First-principles data

W(NtBu)2(NMe2)2 adsorbed on bare hexagonal La2O3(0001), coverage 0.62 per nm², intact / rev-vdW-DF2//r2SCAN+rVV10 (remark: not checked against measurements) / adsorption energy, negative when adsorption is favourable: -1.73 eV
atomic I adsorbed on Ru/Si-terminated CsCl-type RuSi(110) precovered with 5.1 I per nm², in-plane cell area 0.97 nm² / optB88-vdW//rev-vdW-DF2 (remark: the same calculation in rev-vdW-DF2 missed its lab check on clean surfaces) / surface binding energy of the adsorbate, E$_b$ (negative if bound): -2.01 eV / E$_{ads}$ − E$_{ads}$(clean surface), positive if weaker: 0.66 eV
Ni(dmap)2 adsorbed on Al-terminated NiAl(100), dmap: 1-dimethylamino-2-propoxide / rev-vdW-DF2 (remark: this method missed its lab check; a bond is so stretched that an adsorbate may be little more than its pieces) / surface binding energy of the adsorbate, E$_b$ (negative if bound): -5.77 eV / formation energy E$_f$ with respect to solid nickel and gaseous CH$_4$, H$_2$O, NH$_3$ and H$_2$: 4.05 eV
Co(iPr-dad)2 adsorbed on Co/Si-terminated CoSi(100) precovered with 2.6 CH3 per nm², 1.56 nm² cell, iPr-dad: 1,4-diisopropyl-1,4-diazabutadiene / rev-vdW-DF2 (remark: this method missed its lab check on clean surfaces; the program warned about an electronic state) / surface binding energy of the adsorbate, E$_b$ (negative if bound): -1.76 eV / E$_{ads}$ − E$_{ads}$(clean surface), positive if weaker: 0.40 eV
OH adsorbed on AlN(10$\bar{1}$0), with one F on each top Al and one H on each top N, 1.08 intact molecules per nm² / rev-vdW-DF2//r2SCAN+rVV10 (remark: not checked against measurements; a bond of the surface opens) / adsorption energy, negative when adsorption is favourable: -0.88 eV
HBr adsorbed on fluorinated α-Al2O3(1-102), with 8.2 terminal F and 8.2 bridging F per nm², coverage 0.82 per nm², intact / ωB97M-V//r2SCAN+rVV10 (remark: not checked against measurements; the surface is metastable, as it has a lower form) / adsorption energy, negative when adsorption is favourable: -0.24 eV
CH$_3$OH adsorbed on C$_6$H$_6$-precovered Mo(321) with 1.2 C$_6$H$_6$ per nm², in-plane cell area 1.67 nm² / optB88-vdW//rev-vdW-DF2 (remark: the same calculation in rev-vdW-DF2 missed its lab check on clean surfaces) / surface binding energy of the adsorbate, E$_b$ (negative if bound): -1.02 eV
Ru(dmpd)2 adsorbed on Ru(0001) precovered with 5.0 H per nm², 1.59 nm² cell, dmpd: 2,4-dimethylpentadienyl / RPBE//rev-vdW-DF2 (remark: the same calculation in rev-vdW-DF2 missed its lab check on clean surfaces; the search may have missed a lower arrangement of the layer) / surface binding energy of the adsorbate, E$_b$ (negative if bound): 1.10 eV / E$_{ads}$ − E$_{ads}$(clean surface), positive if weaker: 0.14 eV
O$_3$ adsorbed on CO-precovered Ir(111) with 7.8 CO per nm², in-plane cell area 1.03 nm² / optB88-vdW//rev-vdW-DF2 (remark: the same calculation in rev-vdW-DF2 missed its lab check on clean surfaces; the layer rearranges into a higher form than its reference, and a lower one may exist; an adsorbed state may be short-lived; it may split as it lands) / surface binding energy of the adsorbate, E$_b$ (negative if bound): -2.40 eV / E$_{ads}$ − E$_{ads}$(clean surface), positive if weaker: 0.33 eV
O$_3$ on the (0001) surface of low quartz, α-SiO$_2$, with 9.7 F per nm², 0.70 intact molecules per nm² / ωB97M-V//r2SCAN+rVV10 (remark: not checked against measurements) / adsorption energy, negative when adsorption is favourable: -0.20 eV
IrF6 adsorbed on Al/Ir-terminated IrAl(110) precovered with 3.9 Al per nm², 1.02 nm² cell / optB88-vdW//rev-vdW-DF2 (remark: the same calculation in rev-vdW-DF2 missed its lab check on clean surfaces; an adsorbed state may be short-lived; it may split as it lands) / surface binding energy of the adsorbate, E$_b$ (negative if bound): -8.13 eV
acetic acid adsorbed on bare anatase TiO2(001), coverage 0.78 per nm², intact / rev-vdW-DF2//r2SCAN+rVV10 (remark: the real surface's reconstruction is left out; the surface is metastable, as it has a lower form; at best metastable, as a reacted form is lower in r2SCAN+rVV10; a bond of the surface opens) / adsorption energy, negative when adsorption is favourable: -1.86 eV
single Cl atom on the (110) facet of CoAl terminated by both Al and Co, precovered with 6.6 Cl per square nanometre, in-plane cell area 0.91 nm² / r2SCAN+rVV10//rev-vdW-DF2 (remark: the same calculation in rev-vdW-DF2 missed its lab check on clean surfaces; the slab's lower magnetic state isn't used) / surface binding energy of the adsorbate, E$_b$ (negative if bound): -2.90 eV / E$_{ads}$ − E$_{ads}$(clean surface), positive if weaker: 1.09 eV
AlH(CH3)2 adsorbed on Al-terminated θ-CuAl2(001) precovered with 1.1 iPr-amd per nm², 1.83 nm² cell, iPr-amd: N,N'-diisopropylacetamidinate / rev-vdW-DF2 (remark: this method missed its lab check on clean surfaces) / surface binding energy of the adsorbate, E$_b$ (negative if bound): -1.55 eV
MoF$_6$ adsorbed on the silicon-terminated (112) face of tetragonal MoSi$_2$ already covered with 7.3 fluorine atoms per square nanometer, in-plane cell area 1.24 nm² / r2SCAN+rVV10//rev-vdW-DF2 (remark: the same calculation in rev-vdW-DF2 missed its lab check on clean surfaces; the surface itself rearranges; the layer rearranges into a higher form than its reference, and a lower one may exist; may include a further rebuilding of the surface) / surface binding energy of the adsorbate, E$_b$ (negative if bound): -1.38 eV
adsorbed CH$_3$ on the aluminum-terminated (100) surface of RuAl already bearing 1.9 PF$_3$ per square nanometer, in-plane cell area 1.07 nm² / rev-vdW-DF2 (remark: this method missed its lab check on clean surfaces) / surface binding energy of the adsorbate, E$_b$ (negative if bound): -2.19 eV / E$_{ads}$ − E$_{ads}$(clean surface), positive if weaker: 0.16 eV